Computed values

Formula  Functional  Remark  VBM of the film relative to the substrate [eV]  CBM of the film relative to the substrate [eV]
PrOI(001) on a MoSe2(0001) substrate, fit 2  r2SCAN+rVV10 with HSE06 band edges  4f levels left out  -1.52  1.40
Na2PtO2(010) on a RuTe2(110) substrate, fit 2  r2SCAN+rVV10 with HSE06 band edges  -  -0.112  2.38
MgO(100) on an InPS4(100) substrate  r2SCAN+rVV10 with HSE06 band edges  -  1.15  4.38
RbO(011) on a t-ZrO2(100) substrate  r2SCAN+rVV10 with HSE06 band edges  -  1.49  -0.701
Mg2Ge(110) on a cubic CdSe(110) substrate  r2SCAN+rVV10 with HSE06 band edges  -  1.83  0.865
BaCu2S2(001) on an InGaAs2(100) [zincblende (110)] substrate  r2SCAN+rVV10 with HSE06 band edges  -  -0.269  1.20
PrN(100) on a FeAs2(101) substrate  r2SCAN+rVV10 with HSE06 band edges  4f levels left out  -0.345  -1.25
I4/mmm Ba2ZrO4(001) on F-43m GaSb(100), fit 2  r2SCAN+rVV10 with HSE06 band edges  -  -3.39  0.607